Calculated properties

crystal; symmetry; system; method; calculated band gap [eV]
Nb3Se; P4_2/nbc; ISPIN = 1; r2SCAN meta-GGA; 0.00